DFT results

reactant complex of the gas-phase oxidative addition Rh(Me-amd)(CO) + NH3 → RhH(Me-amd)(NH2)(CO), singlet; Me-amd: N,N'-dimethylacetamidinate / PBE0-D3(BJ)//ωB97X-D3(BJ) (remark: not checked against measurements) / enthalpy at 298 K relative to the separated reactants -136.4 kJ/mol
dissociative electron attachment to gas-phase AuCl(CO) yielding Au(CO)⁻ + Cl / r2SCAN-D4//ωB97X-D3(BJ) (remark: not checked against measurements) / thermochemical threshold energy at 0 K 3.18 eV
pair of neutral Ne and Rh atoms in vacuum, collision treated classically, repulsive wall only, lowest state found, as a function of relative translational energy / scalar-relativistic ωB97M-V (remark: not checked against measurements) / momentum-transfer cross section (at 100 eV) 3.16 Å² / momentum-transfer cross section (at 300 eV) 1.84 Å² / momentum-transfer cross section (at 1000 eV) 0.926 Å² / momentum-transfer cross section (at 3000 eV) 0.436 Å²
gas-phase reaction Sc(nPr)3 → Sc(nPr)2 + nPr / PBE0-D3(BJ) / Sc-C distance to the leaving ligand in the reactant 2.189 Å / total Wiberg-Mayer bond order to the leaving ligand 0.71 / relaxed force constant of the bond that breaks 158 N/m / Bader charge on the leaving ligand in the reactant -0.61 e / electronic dissociation energy to unrelaxed fragments 330 kJ/mol
gas-phase reaction Zn(acac)2 + H2O → Zn(OH)(acac) + Hacac, acac: acetylacetonato / ωB97M-V//PBE0-D3(BJ) (remark: not checked against measurements) / reaction enthalpy at 298 K 94.3 kJ/mol / Gibbs energy of reaction at 298 K and 1 bar 77 kJ/mol / Gibbs energy of reaction at 500 K and 1 bar 63 kJ/mol / Gibbs energy of reaction at 700 K and 1 bar 50 kJ/mol
ZnS in F-43m, cleavage on the (111) plane, cut between atomic planes 2.34 Å apart, with Zn outermost on one side and S on the other / DFT (r2SCAN) (remark: not checked against measurements; may depend on the slab's thickness) / relaxed work of separation (both faces together, in the 1×1 cell) 3.17 J/m² / rigid work of separation (both faces together, unrelaxed) 3.25 J/m² / rigid work of separation per broken bond 2.56 eV
free-standing HfO2 slab (parent phase: polar orthorhombic Pca21, orientation: (100), cation layers: 6), P ∥ c, 1 × (O → 2 F) per face, 25 Å² cell / HSE06 on r2SCAN+rVV10 geometries (remark: not checked against measurements; the k-mesh can miss a band edge) / electron affinity (from the bulk band edge, mean of both faces) 2.95 eV
gaseous ZrCl3(SMe), name: trichloro(methanethiolato)zirconium / ωB97X-D3(BJ) / Hirshfeld charge on the Zr atom 0.57 e / least positive Hirshfeld charge on one Cl atom -0.18 e / most positive Hirshfeld charge on one Cl atom -0.16 e / Hirshfeld charge on the methanethiolato ligand -0.04 e
Al_2 on graphene, lowest-energy 2D structure, lying flat / r2SCAN+rVV10 / shortest Al-Al distance within the cluster 2.95 Å / shortest distance to a surface C atom 2.50 Å / net Bader charge on the cluster 0.95 e / net Hirshfeld spin moment on the cluster 0.8 μB / adhesion energy against the free cluster frozen in this shape (positive if bound) 0.69 eV
reaction MoH2Cp2* → MoH2(cyclo[CCHCHCHCH])(Cp)* + H* on Mo(110) precovered with 1.7 (Cp) per nm², surface cell area 1.75 nm² / RPBE//rev-vdW-DF2 / activation barrier from the adsorbed reactant 0.99 eV / energy of the transition state relative to the gas-phase reactant -0.32 eV
am-InGaZnO4, O atom (bonded to 1 In, 1 Ga and 2 Zn; 2.80 Å from the defect) at an O vacancy holding two H (charge +2; as one H on metal and a hydroxyl; the missing O was bonded to 2 In, 1 Ga and 1 Zn; nearest metals In at 2.0 Å, Zn at 2.1 Å, Ga at 2.3 Å, In at 2.8 Å and Zn at 3.2 Å) / HSE06 on r2SCAN geometries (remark: such values missed their lab check; a learned potential made the glass; the sign means little, as η is near 1) / quadrupole coupling C_Q of ¹⁷O 2.34 MHz
aqueous conversion of [TiO(C2H3O2)(H2O)4]⁺ (distorted pentagonal bipyramidal, singlet, ligand bound by 2 carboxyl O) to [TiO(C2H4O2)(OH)(H2O)3]⁺ (octahedral, singlet, ligand bound by 1 carboxyl O, protonated at carboxyl O), balanced by liquid water; ligand, in any protonation state: acetate / ωB97M-V/SMD//B3LYP-D4 with no outer waters (remark: not checked against measurements) / standard Gibbs energy change at 25 °C 9.3 kJ/mol
diamond cubic Si in Fd-3m, Nb on Si's site, charge -1, spin 1, about Td symmetry, nucleus: Si with 3 Si at 2.34 Å and 1 Nb at 2.50 Å, 2.5 Å from the atom with the most spin, mean of 4 alike / DD-PBE0 on HSE06 geometries / net spin on the atom (in its Voronoi cell) 0.050 electrons
Ca2Pd2Ge in Fdd2, #43, relaxed using the r2SCAN functional, c the shortest axis and b the longest / DFT (PBEsol) / mean Fermi velocity 3.92 ×10⁵ m/s
am-Ga2O3, O atom (neighbours Ga at 1.83 Å (which has 4 O), Ga at 1.91 Å (5 O), Ga at 1.94 Å (5 O)), defect-free, melt-quenched sample 3, broadened by 1 eV, energy scale aligned to the experimental peak of ZnO / r2SCAN with half a core hole (remark: such values missed their lab check; a learned potential made the glass) / onset of the O K-edge absorption (where the cross-section reaches 0.25 Mb) 532.72 eV / centroid of the O K-edge absorption (over 528 to 548 eV) 539.57 eV / peak energy of the O K-edge absorption (1st of 3 peaks) 534.5 eV / peak energy of the O K-edge absorption (2nd of 3 peaks) 538.7 eV / peak energy of the O K-edge absorption (3rd of 3 peaks) 542.1 eV
bare W(110), reaction HfCp(NMe2)3 → C11H22HfN3* + H* (by C-H scission; HfCp(NMe2)3 = (cyclopentadienyl)tris(dimethylamido)hafnium) at a full inhibitor layer of trimethylamine (bound by NMe3 → C3H8N* + ½ H2; 3.4 per nm²), 1.48 nm² cell, gas at 10 Pa / transition-state theory on optB88-vdW//r2SCAN+rVV10 (remark: not checked against measurements; the inhibitors move aside, over an unknown barrier; with estimated vibrations) / Arrhenius activation energy of the reaction from the adsorbed state (250 °C) 1.51 eV / log10 of the rate constant of the reaction from the adsorbed state in s⁻¹ (250 °C) -6.3 / log10 of the reaction probability per collision (250 °C) -18.1
gaseous HfCl3(acac), name: (acetylacetonato)trichlorohafnium / ωB97X-D3(BJ) / smallest Cl-Hf-O angle 88 degrees / largest Cl-Hf-O angle 166 degrees / O-Hf-O angle 78 degrees
Si3H8* decomposition to SiH3SiH2* + SiH3* on an Si-terminated IrSi(011) slab with axes labelled so that b < a < c / harmonic transition-state theory on rev-vdW-DF2 (remark: this method missed its lab check on barriers; it probably has a faster way to split; only an estimate, as no saddle converged) / log10 of the forward rate constant in s⁻¹ (200 °C) 11.7 / log10 of the forward rate constant in s⁻¹ (300 °C) 11.6 / log10 of the forward rate constant in s⁻¹ (400 °C) 11.5 / log10 of the reaction probability per collision from the gas (300 °C) -0.4
Langmuir–Hinshelwood step AlH3F* + RuOF3* → RuHOF3* + AlH2F* on Ru(0001) / harmonic transition-state theory on RPBE//rev-vdW-DF2 (remark: the path may rise further; only an estimate, as no saddle converged) / log10 of the forward rate constant in s⁻¹ (200 °C, per site at unit coverages) 0.2 / log10 of the forward rate constant in s⁻¹ (300 °C, per site at unit coverages) 2.4 / log10 of the forward rate constant in s⁻¹ (400 °C, per site at unit coverages) 3.9 / log10 of the backward rate constant in s⁻¹ (300 °C, per site at unit coverages) 7.2
gaseous MoMeF3⁺, doublet, cation of: trifluoro(methyl)molybdenum / ωB97X-D3(BJ) / largest F-Mo-F angle 123 degrees
α-quartz SiO2(0001) with 9.7 geminal silanols per nm², etch step (*O)2SiF(OH) + HF(g) + H2O(g) → (*O)SiF2(OH) + *OH + H2O(g) (HF breaking the Si-O back bond, with H2O as the proton's relay), 1.44 nm² cell / r2SCAN+rVV10 (remark: not checked against measurements) / co-adsorption energy of both molecules before reaction (negative if bound) -1.09 eV / reaction energy (from the separated reactants to the separated products) 0.25 eV / reaction energy (from the separated reactants to the separated products, at the best site found) -0.40 eV / reaction energy (from the separated reactants to the adsorbed products, before desorption) -0.40 eV
alpha-Al2O3 in R-3c, C on O's site next to Zr on Al's site, charge -1, C1 symmetry, local vibrational mode: the 2nd highest of 2 / PBEsol at r2SCAN's lattice (remark: its lab check passed, but had no case like this; may lie within the host's longitudinal optical band) / harmonic wavenumber 903 cm-1
gas-phase reaction Se(NEtMe)2 → Se(NHMe)(NEtMe) + C2H4 / transition-state theory on PBE0-D3(BJ) (remark: not checked against measurements) / log10 of the high-pressure rate constant in s⁻¹ (200 °C) -15.8 / log10 of the high-pressure rate constant in s⁻¹ (300 °C) -10.7 / log10 of the high-pressure rate constant in s⁻¹ (400 °C) -7.1
dissociative electron capture by gaseous InF(OH) to form the InF⁻ anion and neutral OH / r2SCAN-D4//ωB97X-D3(BJ) (remark: not checked against measurements) / thermochemical threshold energy at 0 K 1.29 eV
Ir(111) surface with a 1/4 ML (2×2) oxygen overlayer in fcc hollow sites, C atom (in C2H5; bonded to 3 H and C; one of 2 alike) of reacted GaEt3 (split into C2H5Ga (on Ir and O), C2H5 (on O) and C2H5 (on Ir)), coverage = 0.98/nm2 / r2SCAN+rVV10 (remark: other products may be lower) / shortest bond length C-H 1.09 Å / longest bond length C-H 1.10 Å / bond length C-C 1.51 Å / height above the adsorbate-free surface's top heavy atom 1.9 Å
GaN(000-1) with co-adsorbed H on surrounding sites, reaction CH3* + H* → CH4(g) (recombinative desorption) at two neighbouring top atoms (N-CH3 and N-H), 0.75 ML H coverage, 1.05 nm² surface cell / rev-vdW-DF2//r2SCAN+rVV10 (remark: r2SCAN+rVV10 missed its lab check on barriers; a higher saddle may lie on the way; a spin crossing wasn't calculated; the saddle covers only part of the step) / activation barrier 3.99 eV
wurtzite-structure Al0.67Sc0.33N with 8.33% of its cation sites occupied by Ga, (0001) film, +3% epitaxial strain, one Al28Sc16Ga4N48 SQS supercell / DFT (LDA) (remark: the same calculation in r2SCAN+rVV10 missed its lab check) / optical permittivity perpendicular to c 5.56 / optical permittivity along c 5.98
diamond-cubic Ge in Fd-3m, #227, K at a substitutional site / hybrid DFT (HSE06) (remark: an unsure finite-size correction; a charge may not be stable; not converged with the cell's size; spin-orbit coupling matters here, and is left out; this method missed its lab check) / transition level above valence band (-1/-2) 0.54 eV / transition level below conduction band (-1/-2) 0.22 eV / transition level above valence band (-2/-3) 0.68 eV / transition level below conduction band (-2/-3) 0.08 eV
amorphous Si:H at 10 at.% H concentration (cell composition H12Si108), one CH4 molecule, at one cell's bottleneck, in a ring of 11 Si atoms, centred 0.84 Å from the nearest atom of the undisturbed glass, closest contact H to H 1.86 Å, at the transition state / r2SCAN+rVV10 (remark: a learned potential made the glass) / Bader charge of the molecule -0.10 e / longest bond length in the molecule 1.088 Å / largest displacement of an atom of the glass 1.56 Å / strain energy of the glass 1.64 eV
second transition state in the aqueous cleavage of the Si-N bond of Si(NHSiH3)(NH2)2-NHSiH3 (a cluster model of silicon nitride) by acid hydrolysis with H3O⁺, 3 further explicit waters, etchant at 1 mol/L, associative path; at this point: 3 H transfers / B3LYP-D4/C-PCM / Si-N distance (bond to the leaving group) 1.739 Å / magnitude of the imaginary frequency 414 cm-1
the gas-phase dissociation nPrCHO⁺ → nPr⁺ (rearranged) + HCO, parent molecule: butanal / ωB97M-V//ωB97X-D3(BJ) (remark: not checked against measurements) / dissociation energy at 0 K 0.92 eV
ZrPtGe in Pnma, #62, crystal structure from r2SCAN, cell edges b, a, c in order of increasing length / HSE06 + Boltzmann transport with a constant relaxation time (remark: the same calculation in r2SCAN missed its lab check on Hall coefficients for a constant mean free path; its Fermi surface is small, so slight doping could change this greatly) / ordinary weak-field Hall coefficient at 295 K (negative if electron-like) (field along a) -211 ×10⁻¹⁰ m³/C / ordinary weak-field Hall coefficient at 295 K (negative if electron-like) (field along b) 59.6 ×10⁻¹⁰ m³/C / ordinary weak-field Hall coefficient at 295 K (negative if electron-like) (field along c) 132 ×10⁻¹⁰ m³/C / ordinary weak-field Hall coefficient at 295 K (negative if electron-like) (averaged over directions) -6.49 ×10⁻¹⁰ m³/C